When neutral V_Mg in MgTiNi4 (F-43m) (24-atom cell) is calculated with PBEsol, the density of states within about 0.4 eV of the Fermi level is 0.875 states/eV per atom.
We ran HSE06 on N_O in Hf2Zr2C3O (R-3m) (1 in 4) and found that its density of states within about 0.4 eV of the Fermi level is 0.232 states/eV per atom.
We ran PBEsol on neutral Pt_Sn in LuPtSn (P31m) (27-atom cell) and found that its density of states within about 0.4 eV of the Fermi level is 0.453 states/eV per atom.
We ran PBEsol on Mn_Mg in MgTi (P4/nmm) (1 in 18) and found that its density of states within about 0.4 eV of the Fermi level is 0.723 states/eV per atom, its spin polarisation near the Fermi level is -8.21 % and its largest spin moment on one atom is 3.595 μB.
We ran PBEsol on neutral Ni_i in La2Ni3Zn5 (P-4m2) (30-atom cell) and found that its density of states within about 0.4 eV of the Fermi level is 0.616 states/eV per atom.
When a neutral B interstitial in Ti2InN (R3m) (28-atom cell) is calculated with r²SCAN+SOC, the density of states within about 0.4 eV of the Fermi level is 0.495 states/eV per atom.
When a neutral V interstitial in Mo3VS6Se2 (Cm) (24-atom cell) is calculated with rVV10 (remark: doubtful: the cells may differ in a second way, such as a distortion that only some of them made, so their differences needn't come from the stated change), the density of states within about 0.4 eV of the Fermi level is 0.297 states/eV per atom.
When BaPdGa6 (P4/mmm) is calculated with HISS, the density of states within about 0.4 eV of the Fermi level is 0.238 states/eV per atom.
We ran LDA on As substituting for Sn in TaSn2 (P3212) (1 in 18) and found that its density of states within about 0.4 eV of the Fermi level is 0.425 states/eV per atom.
We ran LDA on AgSnSiSe4 (C2) and found that its density of states within about 0.4 eV of the Fermi level is 0.350 states/eV per atom.
We ran MS1 on MgZrPdCu (F-43m) and found that its density of states within about 0.4 eV of the Fermi level is 0.630 states/eV per atom.
When S substituting for N (next to 2 Cr) in U2CrN3 (Immm) (16.7% S) is calculated with PBEsol, the density of states within about 0.4 eV of the Fermi level is 1.466 states/eV per atom, the spin polarisation near the Fermi level is 31.25 %, the net spin moment of the cell is 3.946 μB and the largest spin moment on one atom is 0.879 μB.
We ran TM on Ca3Pt2Ge3 (P21/m) and found that its density of states within about 0.4 eV of the Fermi level is 0.498 states/eV per atom.
We ran r²SCAN+rVV10 on Al substituting for Zn in NiZnAs (F-43m) (1 in 8) and found that its density of states within about 0.4 eV of the Fermi level is 0.391 states/eV per atom.
We ran PBEsol on SiSnBi (Cm) (remark: doubtful) and found that its density of states within about 0.4 eV of the Fermi level is 0.497 states/eV per atom.
We ran PBEsol+SOC on rock-salt InSe (Fm-3m) and found that its density of states within about 0.4 eV of the Fermi level is 0.438 states/eV per atom.
We ran MS0 on Li_Pd (site 2 of 3) in La2Pd4AgSi3 (P-4m2) (1 in 16) and found that its density of states within about 0.4 eV of the Fermi level is 0.540 states/eV per atom.
When Pb_Si (site 1 of 3) in Ba2MgZn3Si4 (P-4m2) (5% Pb) is calculated with HSE06 (remark: doubtful), the density of states within about 0.4 eV of the Fermi level is 0.155 states/eV per atom.
We ran vdW-DF2 on Sr3CaPd4Cu2Ge6 (Cm) and found that its density of states within about 0.4 eV of the Fermi level is 0.534 states/eV per atom.
When Ru_Pt (site 2 of 4) in TiPt4Ni3Si8 (Pm) (1 in 8) is calculated with PBEsol, the density of states within about 0.4 eV of the Fermi level is 0.408 states/eV per atom.
When B_C in Sn2Si7C (R3m) (1 in 4) is calculated with N12, the density of states within about 0.4 eV of the Fermi level is 0.081 states/eV per atom.
When HfZrNb2N4 (P-6m2) is calculated with AM05, the density of states within about 0.4 eV of the Fermi level is 0.371 states/eV per atom.
We ran mBEEF on a neutral Mo-on-Nb antisite (site 2 of 4) in Nb7Mo (P4/mmm) (32-atom cell) and found that its density of states within about 0.4 eV of the Fermi level is 1.215 states/eV per atom.
When Cd_Tl (8-fold site) in Pd3Tl2S2 (R-3m) (1 in 8) is calculated with r²SCAN+rVV10+SOC, the density of states within about 0.4 eV of the Fermi level is 0.453 states/eV per atom.
When As substituting for Ge (next to 2 Ge, 3 Si and 5 W) in W4MoGe5Si5 (P1) (1 in 10) is calculated with HSEsol, the density of states within about 0.4 eV of the Fermi level is 0.131 states/eV per atom.
We ran PBEsol on Ag3CuZn12 (P4/mmm) and found that its density of states within about 0.4 eV of the Fermi level is 0.276 states/eV per atom.
We ran optB86b-vdW on Cr_V in B2 VRu (Pm-3m) (25% Cr) and found that its density of states within about 0.4 eV of the Fermi level is 1.311 states/eV per atom, its spin polarisation near the Fermi level is 26.61 %, its net spin moment of the cell is 3.434 μB and its largest spin moment on one atom is 2.412 μB.
When a neutral Ti-on-Nb antisite in Hf2NbTi2C5 (R-3m) (40-atom cell) is calculated with r²SCAN+SOC, the density of states within about 0.4 eV of the Fermi level is 0.193 states/eV per atom.
We ran PBEsol on Hf_Nb (site 2 of 2) in Ta3Nb2Mo2P7 (P3m1) (1 in 6) and found that its density of states within about 0.4 eV of the Fermi level is 0.335 states/eV per atom.
We ran r2SCAN on MgYIn (P31m) and found that its density of states within about 0.4 eV of the Fermi level is 0.276 states/eV per atom.
We ran PBEsol on S substituting for P in NiAs-type AlP (P63/mmc) (1 in 24) and found that its density of states within about 0.4 eV of the Fermi level is 0.132 states/eV per atom.
When In_Zn (next to 4 Al and 8 Pt) in Pt4Zn3Al (C2/m) (1 in 12) is calculated with PBEsol (remark: doubtful), the density of states within about 0.4 eV of the Fermi level is 0.192 states/eV per atom.